First-principles data

When ScBiO₃ (Cc, no. 9) (-0.75% strain applied along the [001] axis) is calculated with HSE06 hybrid DFT, the computed band gap E_g is 3.7 eV.
We ran HSEsol on ordered HgS₀.₅Se₀.₂₅Te₀.₂₅ (P4̄m2, no. 115) and found that its computed band gap E_g is 0.0 eV.
We ran HSE06+D3 on carbon tet (Fdd2, no. 43) and found that its computed E_g (direct) is 6.229 eV and its harmonic mean of the directional hole effective masses is 4.953 m0.
When W₂CoNi₂Si₄ (P3m1, no. 156) is calculated with DFT-LDA, the average DOS within approximately ±0.2 eV of the Fermi level is 0.321 states/eV per atom.
When TiCoPtZn (F4̄3m, no. 216) (fixed TiCoNiZn cell) is calculated with MS2, the average DOS within approximately ±0.2 eV of the Fermi level is 0.287 states/eV per atom, the ⟨v_F⟩ is 4.324 10⁵ m/s, the spin polarisation in the vicinity of the Fermi level is 89.40 % and the maximum local spin moment is 1.121 Bohr magnetons.
When L10 AuCu (-4.5% biaxial strain parallel to (100)) is calculated with DFT (PBEsol), the average DOS within approximately ±0.2 eV of the Fermi level is 0.262 states/eV per atom, the ⟨v_F⟩ is 11.71 10⁵ m/s and the average in-plane stress (tensile positive) is -4.507 GPa.
We ran DFT (PBEsol) on SnSi3Se8 (C2) and found that its computed band gap E_g is 1.4 eV.
When Ti₄SnC₂Se (P6̄m2, no. 187) (under 5 GPa) is calculated with r2SCAN meta-GGA, the average DOS within approximately ±0.2 eV of the Fermi level is 0.414 states/eV per atom.